Calculated properties

We ran LC-ωPBE-D3(BJ)/SMD//B3LYP-D4 on aqueous-phase scission of the silicon–nitrogen bond in Si(NH₂)₃-NHBH₂ (a molecular model for SiBN) by H₃PO₄ (with 3 extra explicit water molecules and 1 M etchant, via an associative route other than the lowest route identified) (remark: this method missed its lab check; ωB97M-V's Si-N barriers are far below those from measured etch rates) and found that its maximum Gibbs energy rise from the reactants or any minimum to a later transition state at 25 °C is 111.7 kJ mol⁻¹.
We ran CCSD(T)//PBE0-D3(BJ) on the gas-phase reaction MoHCp(CO)3 → MoH(CO)3 + Cp (remark: not checked against measurements) and found that its enthalpy change for the reaction at 298 K is 516.3 kJ mol⁻¹.